DFT results

tetragonal RuPtNi2Ge2 in P4mm
functional: PET-OMat-S (machine-learned potential)
B_0: 191 GPa